Computed values

Hg2Zn2S3Te (space group Pm), P substituting for S (site 3 of 6), 1 in 12
functional: LDA
remark: doubtful: it includes the strain energy of another functional's geometry
substitution energy E_sub: 1.06 eV

Zn₃SSeTe (space group Pm), Sb substituting for Te (SbTe) (site 1 of 2), 1 in every 4 substituted
functional: TM
remark: doubtful: it includes the strain energy of another functional's geometry
substitution energy E_sub: 1.51 eV

Pb₄SnSe₂Te₃ (space group Fmm2), Bi substituting for Pb (BiPb) (site 3 of 4), 1 in every 12 substituted
functional: HSE06
remark: doubtful
substitution energy E_sub: 0.99 eV

chalcopyrite cadmium silicon arsenide (space group I-42d), Te substituting for Cd (TeCd), 1 in every 8 substituted
functional: HSE06
remark: doubtful: it includes the strain energy of another functional's geometry
substitution energy E_sub: 2.38 eV

NiCuSn₄ (space group P4/mmm), Cd substituting for Sn (CdSn), 1 in every 16 substituted
functional: PBEsol
substitution energy E_sub: -0.11 eV

CaAg₆Ga₄ (space group P-6m2), Pb substituting for Ag (PbAg) (10-fold site), 1 in every 18 substituted
functional: PET-OMAD-S (machine-learned potential)
substitution energy E_sub: 0.55 eV

Au₂GaSn₂ (space group Cmc2₁), In substituting for Ga (InGa), 1 in every 6 substituted
functional: MACE-MPA-0 (machine-learned potential)
substitution energy E_sub: 0.12 eV

MgZnSn (space group Cmc21), Cd substituting for Zn, 1 in 8
functional: OFR2
remark: doubtful: it includes the strain energy of another functional's geometry
substitution energy E_sub: 0.24 eV

hexagonal lanthanum(III) bromide, I substituting for Br (IBr), 1 in every 18 substituted
functional: PBEsol
substitution energy E_sub: 0.65 eV

Al₇N₂As₅ (space group Cm), Si substituting for As (SiAs) (site 3 of 3), 1 in every 10 substituted
functional: HSE06
remark: doubtful: it includes the strain energy of another functional's geometry
substitution energy E_sub: 2.17 eV

Fe₁₁Si₅ (space group Pm-3m), Mo substituting for Fe (MoFe) (next to 3 Fe and 5 Si), 1 in every 22 substituted
functional: PET-OMat-S (machine-learned potential)
substitution energy E_sub: 1.19 eV

La₃Rh₂C₂N₃ (space group I4/mmm), Si substituting for C (SiC), 1 in every 10 substituted
functional: r2SCAN+D3(BJ)
substitution energy E_sub: -2.14 eV

Ge₄SeTe₃ (space group Cm), Br substituting for Se (BrSe), 1 in every 4 substituted
functional: SevenNet-0 (machine-learned potential)
substitution energy E_sub: -0.09 eV

Ge3SiC (space group C2/m), P substituting for C, 1 in 6
functional: SOGGA11
remark: doubtful: it includes the strain energy of another functional's geometry
substitution energy E_sub: -1.95 eV

MgPt₆Bi (space group P4/mmm), Co substituting for Pt (CoPt) (next to 4 Mg and 8 Pt), 1 in every 24 substituted
functional: r2SCAN
substitution energy E_sub: 0.31 eV

Mg₂LaPd (space group Cmcm), Pb substituting for Mg (PbMg), 1 in every 12 substituted
functional: r2SCAN
substitution energy E_sub: -0.60 eV

Zr₃Pd₂Zn₇ (space group C2/m), W substituting for Zr (WZr) (15-fold site), 1 in every 9 substituted
functional: HSE06
substitution energy E_sub: 1.17 eV

NbWIr₆ (space group P-6m2), Ti substituting for W (TiW), 1 in every 6 substituted
functional: SevenNet-0 (machine-learned potential)
substitution energy E_sub: -2.21 eV

TiNb10 (space group C2/m), Sc substituting for Nb (site 1 of 5), 1 in 30
functional: r2SCAN
substitution energy E_sub: 0.52 eV

MgMoRh₂ (space group P4/mmm), In substituting for Mg (InMg), 1 in every 8 substituted
functional: GAM
substitution energy E_sub: -0.38 eV

Nb₁₃Pd₃ (space group Amm2), Hf substituting for Nb (HfNb) (site 5 of 7), 1 in every 26 substituted
functional: PET-OMAD-S (machine-learned potential)
substitution energy E_sub: -0.08 eV

Mg2CdHgSe4 (space group I-42m), Au substituting for Hg, 1 in 4
functional: SevenNet-l3i5 (machine-learned potential)
substitution energy E_sub: 0.84 eV

Cu₂HgGeS₂Se₂ (space group C2), Bi substituting for Se (BiSe), 1 in every 8 substituted
functional: r2SCAN+D3(BJ)+SOC
remark: doubtful: it includes the strain energy of another functional's geometry
substitution energy E_sub: 1.64 eV

LaSc₂In₃ (space group P4/mmm), Mn substituting for Sc (MnSc), 1 in every 8 substituted
functional: PBEsol
substitution energy E_sub: 1.61 eV